DFT results

At the r²SCAN+U level, Pr3MoO7 (space group P212121) shows a formation enthalpy of -3.23 eV per atom.

According to DFT-r2SCAN, cubic intermetallic V6CrRu (space group Pm-3, No. 200) has a formation enthalpy of -0.11 eV per atom.

At the r²SCAN+rVV10 level, Rb2CdPH (space group P21/m) shows a formation enthalpy of -0.35 eV per atom.

At the r²SCAN+rVV10 level, Rb3Sc2Br9 (space group P63/mmc) shows a formation enthalpy of -2.02 eV per atom.